Calculated properties

* CsScTeSe (R3m): r²SCAN+rVV10 electron density of states mass 1.7 m_e, effective density of conduction states at 300 K 5.8e+19 per cm³, distance to the next conduction band 1.24 eV, hole mass 0.59 m_e, hole density of states mass 2.5 m_e, effective density of valence states at 300 K 9.7e+19 per cm³
* V3O7(OH) (P2_1/m): r²SCAN+rVV10 field gradient Vzz (H) 4.02 ×10²¹ V/m², field gradient's asymmetry (H) 0.05, quadrupole coupling size (H) 0.278 MHz, highest NQR line (H) 0.212 MHz
* Na3RhPu3S8 (R-3m): r2SCAN meta-GGA nearest neighbours (Rh–S) 2.46 Å, nearest neighbours (Pu–S) 2.75 Å, nearest neighbours (Na–S) 2.87 Å
* V2C (Pnma): r2SCAN meta-GGA permittivity at 633 nm (ε1) 4.7, permittivity at 633 nm (ε2) 28
* NpCl4 (C2/m): r²SCAN+rVV10 mean electron effective mass 9.20 m_e
* Hf3Ga (Cmcm): r2SCAN meta-GGA reflectance (450 nm) 47 %, reflectance (550 nm) 56 %, reflectance (633 nm) 54 %, reflectance (650 nm) 54 %
* Zr5CBi3 (P6_3/mcm): r2SCAN meta-GGA states at the Fermi level per eV per atom of its element (Zr 4d) 0.97, states at the Fermi level per eV per atom of its element (C 2p) 0.18, states at the Fermi level per eV per atom of its element (Bi 6s) 0.046, states at the Fermi level per eV per atom of its element (Bi 6p) 0.14
* ScHfTi (P-6m2): r2SCAN meta-GGA resistivity times mean free path along worst axis 18.5 ×10⁻¹⁶ Ω m², spin polarisation of current -46 %